First-principles data

formula & space group & method & remark & ΔE$_{mix}$ vs. Pmn21 Cu$_{3}$SbS$_{4}$ and Pmn21 Li$_{3}$SbS$_{4}$ [meV/atom] \\
\hline
CuLi$_{2}$SbS$_{4}$ & No. 7 & DFT (r2SCAN) & doubtful: it includes the strain energy of another functional's geometry & 1.379 \\